Computed values

| crystal | space group | system | functional | remark | result |
|---|---|---|---|---|---|
| ordered Sn0.4375Ge0.4375Si0.125 | P3m1 | biaxial ε_∥ = -1%, (10-10) plane | DFT-r2SCAN | - | lattice constant c 27.73 Å; density 5.327 g/cm³; mean distance to the nearest neighbour 2.536 Å; shortest distance from Si to its first shell of neighbours 2.380 Å; longest distance from Si to its first shell of neighbours 2.606 Å; strain normal to the (10-10) plane 0.568 % |
| C15 Ir2Sc | - | constrained to the UIr2 lattice | r2SCAN+SOC | - | density of states within about 0.2 eV of the Fermi level 0.723 states/eV per atom |
| Cu2GeS4Zn | Aem2 | - | DFT-PBEsol | doubtful | hole mass (harmonic mean over directions) 0.633 m_e |
| B4Cr2Ta | Immm | - | DFT (LDA) | - | density of states within about 0.2 eV of the Fermi level 0.688 states/eV per atom |
| CoGe2NiPt2 | P-4m2 | constrained to the Pt2NiPdGe2 lattice | DFT (LDA) | - | density of states within about 0.2 eV of the Fermi level 0.500 states/eV per atom |
| BiO6Pb2Sc | Fm-3m | - | DFT-PBEsol | - | energy of formation -1.65 eV/atom |
| CrMoPt6 | P4/mmm | (100)-plane biaxial strain: +3%, cell clamped out of plane | BEEF-vdW | - | net moment 0.55 μB/atom |
| Cl6ISb | P-42_1m | - | r2SCAN+rVV10 | - | mean electron mass 3.28 m_e |
| Be2SSe2Zn | Cmc2_1 | - | PET-MAD-S 1.6 (machine-learned potential) | - | bulk modulus 79 GPa |
| Be3CdCu3S7 | R3m | - | BEEF-vdW | doubtful: it includes the strain energy of another functional's geometry | energy of formation -0.57 eV/atom |
| Se8Sn2TiW | C2/m | - | DFT-r2SCAN | - | lattice constant a 13.07 Å; lattice constant b 7.821 Å; lattice constant c 7.205 Å; density 5.925 g/cm³; mean distance to the nearest neighbour 2.582 Å; β of the conventional cell 123.1 ° |
| ordered BeZn0.5Hg2.5S4 | C2 | - | DFT-r2SCAN | - | mean electron mass 0.14 m_e |
| CrIn2O8Te | Cmmm | - | PBEsol+DMFT | - | largest lasting moment of a d shell in the paramagnet 2.049 μB; largest instantaneous moment of a d shell 2.376 μB |
| Sr2MgGa2As4 | C2/m | +4.5% shear strain between [100] and [010] | DFT-r2SCAN | - | density of states within about 0.2 eV of the Fermi level 0.076 states/eV per atom; energy relative to the unstrained cell 3.496 meV/atom; shear stress 1.045 GPa |
| CrO2Sr | P4/mmm | - | DFT-PBEsol | - | net moment 0.00 μB/atom |
| AlMn5Tl2 | I4/mmm | - | MACE-MPA-0 (machine-learned potential) | not the ground state; doubtful: it relaxed to a cell whose proportions differ from the given one's by over 8% | energy of formation 0.25 eV/atom |
| BGaN2 | P-4m2 | uniaxial strain ε = -1% along [110] | DFT (LDA) | doubtful: the result may have an error that comes from the set-up or the analysis | mean electron mass 0.46 m_e |
| Fe3Ni | P6_3/mmc | at a pressure of 8 GPa | DFT-PBEsol | - | volume 9.8 Å³/atom |
| Ge4NiV5 | Pm | - | DFT-HSE06 | - | energy of formation -0.19 eV/atom |
| Cl6Na2Os | R-3 | biaxial ε_∥ = -1.5%, (0001) plane | DFT-HSE06 | doubtful | calculated band gap 1.48 eV |
| ordered Cd0.2Hg0.8S0.6Te0.4 | Imm2 | - | DFT-PBEsol | - | shear modulus (Hill average) 13.23 GPa; Young's modulus (Hill average) 36.54 GPa; Poisson's ratio (Hill average) 0.381; longitudinal speed of sound in a polycrystal 3.075 km/s; transverse speed of sound in a polycrystal 1.347 km/s; elastic Debye temperature 147.7 K |
| CdWSe4 | P2/c | - | DFT-PBEsol | - | mean distance from the Cd site to its 6 nearest neighbours 2.790 Å |
| ClMgO6Tl | P312 | - | SevenNet-0 (machine-learned potential) | - | volume 12.0 Å³/atom |
| Co4FeNi3 | Pmm2 | - | AM05 | doubtful: it includes the strain energy of another functional's geometry | energy of formation 0.01 eV/atom |
| BiIn | P4/nmm | (100)-plane biaxial strain: +4.5%, cell clamped out of plane | DFT-PBEsol | - | mean distance to the nearest neighbour 3.131 Å; shortest distance from In to its first shell of neighbours 3.131 Å; longest distance from In to its first shell of neighbours 4.144 Å |
| Ga2GeTe | Pmn2_1 | - | WC | doubtful: it includes the strain energy of another functional's geometry | energy of formation -0.13 eV/atom |
| Ga2LiSc2 | P4/mbm | - | BEEF-vdW | - | volume 19.5 Å³/atom |
| As2Au2Ba | P2_1/m | - | DFT-r2SCAN | - | energy of formation -0.63 eV/atom |
| ordered InAs0.375Sb0.625 | C222 | uniaxial strain ε = -1.6% along [100] | DFT-r2SCAN | - | lattice constant a 3.164 Å; lattice constant b 8.032 Å; lattice constant c 32.25 Å; density 7.101 g/cm³; mean distance to the nearest neighbour 2.929 Å; shortest distance from As to its first shell of neighbours 2.813 Å |
| MnN3Sr3 | Cmcm | - | PBEsol+DMFT | - | largest lasting moment of a d shell in the paramagnet 2.064 μB; largest instantaneous moment of a d shell 2.504 μB |
| ordered Hf1.5Zr3Ti1.5FeSe2 | P31m | at a pressure of 6 GPa | DFT-HSE06 | - | volume 17.4 Å³/atom |
| ReFe2Al | F-43m | - | DFT-PBEsol | - | lowest optical phonon at the zone centre (negative if imaginary) 194.0 cm⁻¹ |